We ran DFT-r2SCAN on hexagonal Y₁₀Ga₃Si₃ in P6̄2m, no. 189 and found that its states at the Fermi level per eV per atom of its element (Y 4d) is 0.54, its states at the Fermi level per eV per atom of its element (Ga 4s) is 0.005, its states at the Fermi level per eV per atom of its element (Ga 4p) is 0.28 and its states at the Fermi level per eV per atom of its element (Si 3p) is 0.12.
We ran r²SCAN+rVV10 on trigonal AuIn₂Te₄ in P3m1, no. 156 and found that its reflectance (450 nm) is 35 %, its reflectance (550 nm) is 34 %, its reflectance (633 nm) is 32 % and its reflectance (650 nm) is 31 %.
We ran r²SCAN+rVV10 on La2RhSe in R-3m and found that its energy of formation is -1.5 eV per atom.
When orthorhombic MnF₃ in Pbam, no. 55 is calculated with r²SCAN+U, the net moment is 1.0 μB per atom.
When orthorhombic CuZnIn₂ in Amm2, no. 38 is calculated with DFT-r2SCAN, the field gradient Vzz (Cu) is 2.14 ×10²¹ V/m², the field gradient's asymmetry (Cu) is 0.19, the quadrupole coupling size (Cu) is 11.4 MHz, the highest NQR line (Cu) is 5.72 MHz, the field gradient Vzz (Zn) is 4.57 ×10²¹ V/m² and the field gradient's asymmetry (Zn) is 0.22.
When Rb2NaCoH6 in Fm-3m is calculated with DFT-HSE06, the calculated band gap is 3.8 eV.
We ran DFT-r2SCAN on Y5Rh4Cu in P4/mmm and found that its colour CIELAB (L*) is 73, its colour CIELAB (a*) is 10, its colour CIELAB (b*) is 12 and its colour CIELAB (C*) is 15.
When Ca2LaCuSe4 in Cmcm is calculated with r²SCAN + SOC, the r2SCAN gap with the coupling is 1.20 eV.
We ran r²SCAN+rVV10 on orthorhombic Sr₂MgBiSb in Cmc2₁, no. 36 and found that its nearest neighbours (Mg–Bi) is 2.89 Å, its nearest neighbours (Mg–Sb) is 2.95 Å and its nearest neighbours (Sr–Bi) is 3.31 Å.
When monoclinic C₈H₁₂O₂ in P2₁/c, no. 14 is calculated with r²SCAN+rVV10, the mean electron mass is 0.90 electron masses.
When tetragonal Rb₂ZnSiTe₄ in I4̄2m, no. 121 is calculated with r²SCAN + SOC, the valence spin splitting is 0.00 meV, the conduction spin splitting is 0.00 meV and the conduction spin splitting coefficient α is 0.10 eV Å.
When orthorhombic RhPdP in Pnma, no. 62 is calculated with DFT-r2SCAN, the nearest neighbours (Rh–P) is 2.27 Å and the nearest neighbours (Pd–P) is 2.39 Å.
We ran r²SCAN+rVV10 on monoclinic NaZn₂GaBr₆ in C2/c, no. 15 and found that its nearest neighbours (Zn–Br) is 2.36 Å, its nearest neighbours (Na–Br) is 2.88 Å and its nearest neighbours (Ga–Br) is 2.97 Å.
When monoclinic Ba₂SbO₂SI in P2₁/m, no. 11 is calculated with r²SCAN+rVV10, the distance to the next valence band is 0.26 eV.
When monoclinic Sc₆CSe₃S₂ in C2/m, no. 12 is calculated with DFT-r2SCAN, the mean Bader basin volume (Sc) is 10.8 Å³, the mean Bader basin volume (C) is 19.5 Å³, the mean Bader basin volume (Se) is 28.2 Å³ and the mean Bader basin volume (S) is 24.7 Å³.
When orthorhombic Ru₃AuAl₄ in Pmmm, no. 47 is calculated with DFT-r2SCAN, the calculated band gap with spin-orbit coupling is 0.00 eV.
When Zr2Pt2InSb in I-42d is calculated with DFT-r2SCAN, the electrons per atom (filled shells, Zr 4d) is 3.0, the band centre from the valence band top (filled shells, Zr 4d) is -2.20 eV, the electrons per atom (filled shells, Pt 5d) is 8.9, the band centre from the valence band top (filled shells, Pt 5d) is -3.83 eV, the electrons per atom (filled shells, In 5s) is 1.2 and the band centre from the valence band top (filled shells, In 5s) is -5.75 eV.
We ran DFT-r2SCAN on tetragonal HfPdPt₂ in P4/mmm, no. 123 (remark: metallic, and in good metals electrons carry most of the heat) and found that its bulk over shear modulus is 2.11, its longitudinal sound speed is 4.65 km/s, its transverse sound speed is 2.51 km/s, its mean sound speed is 2.80 km/s, its Debye temperature is 331 K and its minimum lattice thermal conductivity is 0.85 W/(m K).
We ran r²SCAN+U on monoclinic Tl₂UCl₆ in P2₁/c, no. 14 and found that its mean Bader basin volume (Tl) is 32.4 Å³, its mean Bader basin volume (U) is 18.8 Å³ and its mean Bader basin volume (Cl) is 34.1 Å³.
We ran DFT-HSE06 on orthorhombic BaTmAgSe₃ in Cmcm, no. 63 (remark: 4f levels left out) and found that its calculated least direct gap is 2.37 eV.
When SrY2S4 in I-42d is calculated with DFT-r2SCAN, the volume is 22 Å³ per atom.
When monoclinic CsCeS₂Cl in P2₁/m, no. 11 is calculated with DFT-HSE06, the calculated least direct gap is 2.48 eV and the calculated band gap with spin-orbit coupling is 2.23 eV.
We ran DFT-r2SCAN on monoclinic NaNdP₄O₁₂ in P2₁/c, no. 14 and found that its hole mass (at 2° from the normal to the ab plane) is 4.6 m_e and its hole mass (along b) is 11 m_e.
When hexagonal MgRhP in P6̄2m, no. 189 is calculated with DFT-r2SCAN, the absorption of a small sphere in water (400 to 700 nm) is 20 μm²/μm³ and the absorption of a small sphere in water (700 to 1350 nm) is 3.8 μm²/μm³.